Simulation summary

DFT (PBEsol) gives In5GaP2Sb4 [Cm] an atomic volume of 30.3 A^3/atom.